First-principles data

We ran r²SCAN on the 10 non-hydroxyl O atoms (those within 4 Å of the defect) at interstitial H (charge -1; as a hydroxyl; nearest metals Zn at 2.3 Å, Zn at 2.5 Å, Ga at 2.6 Å, Zn at 2.6 Å and Ga at 2.7 Å) in InGaZnO₄ in the amorphous state (remark: not checked against measurements; a learned potential made the glass; metals trap two of the electrons, and in HSE06 such forms are almost never as stable as charge +1; without the cell's charged background, about 0.2 eV higher per unit of positive charge) and found that its mean O 1s binding energy shift in the initial-state approximation, relative to the same atoms without the defect is -0.17 eV.